First-principles data

## Ag3AsSe3 (R3c, No. 161), +1.5% biaxial strain in the (0001) plane
vdW-DF results
calculated smallest direct gap: 1.193 eV

## indium germanate (P43212, No. 96), on the lattice of Y2Ge2O7
HSE results
calculated smallest direct gap: 3.021 eV
measured: unstrained In2Ge2O7 (C2/m): band gap 4.43 eV

## Bi2TeO6 (Cmce), at 3 GPa
HSE results
calculated smallest direct gap: 2.903 eV
median energy of the optical transitions: 8.416 eV

## ordered Cd0.6Hg0.4S0.8Te0.2 (Imm2, No. 44)
revPBE0 results
calculated smallest direct gap: 1.449 eV

## Zn5MgS4Te2 (R3, No. 146)
GGA-PBEsol results
calculated smallest direct gap: 1.435 eV

## GaBSi4As2 (I-4, No. 82), on the lattice of GaBSi4P2
TASK results
calculated smallest direct gap: 0.356 eV

## BaVSbO6 (P312), on the lattice of BaTaSbO6
DD-RSH-CAM results
calculated smallest direct gap: 4.091 eV
median energy of the optical transitions: 8.870 eV

## CdZnSnO4 (Pmma), -3% uniaxial strain along [001]
HSE06@PBE results
calculated smallest direct gap: 2.157 eV